DFT results

crystal	space group	case	method	remark	result
CsCuF3	#140	-	r²SCAN+SOC	-	density of states within about 0.2 eV of the Fermi level 0.199 states/eV per atom
AsBaO6Sb	#149	-	DFT-PBEsol	-	calculated widest gap near the Fermi level 3.171 eV; calculated gap between filled and empty levels 3.171 eV
Al8Co2Fe	#71	-	DFT-PBEsol	not the ground state	density of states within about 0.4 eV of the Fermi level 0.327 states/eV per atom; spin polarisation near the Fermi level -0.86 %; largest spin moment on one atom 0.836 μB
Ge4SeTe3	#13	(010) surface, 16.5 Å thin film	DFT-PBEsol	-	electron affinity 3.97 eV